α-cristobalite SiO2(101) with 4.9 single silanols per nm², C atom (in C3H9OSi; bonded to 3 H and O) of the adsorbed product of the step O-SiMe3* + H2O2 → O-SiMe2(OMe)* + H2O (earlier: SiMe3(NMe2) binds at O-H and loses NMe2 as HNMe2), coverage 0.61 per nm²
functional: r²SCAN on r²SCAN+rVV10 geometries
remark: the product may have lower forms
Bader charge on C in the ground state: 0.47 e
Bader charge of C with the core hole (hole charge included): -0.59 e
Bader electrons gained by the adsorbate upon core-hole creation (overestimates the charge transfer): 0.07